Simulation summary

[VASP (HSE06 single points, Freysoldt)] three-coordinate oxygen vacancy neighboring strontium in a 4 nm HfO2 film with a 3.5 nm SiO2 underlayer: binding energy = 1.96 eV, memory window width = 2.97 V, log₁₀(t_ret/s) = 7.24, log₁₀(t_erase/s) = -2.09
[PySCF (PBE0-D3 in an embedded cluster)] C2H4 adsorbed at the Ca site of MgO(001) under −2% strain: binding energy = 0.326 eV